CuAu-ordered Al0.5Ga0.5N, ε_biax = +2% in the (001) plane, all other strains zero / r2SCAN+D3(BJ) / lowest ω_opt(Γ) (< 0 if imaginary) 263.8 cm-1